DFT results

With RPBE ΔSCF on r2SCAN+rVV10 geometries, we obtain for a surface Ti atom (bonded to 3 O, and to O and C of the adsorbate; 0.7 Å above the adsorbate-free surface's top heavy atom) beside intact adsorbed benzaldehyde on TiN(111) with a complete O monolayer at the would-be N positions and 1/3 ML of H bound to O (coverage 1.08 per nm²) (remark: its lab check passed, but had no case like this; an idealized termination; a bond of the surface opens) a core-level Ti 2p3/2 binding-energy shift (relative to the substrate's own line) of 0.58 eV.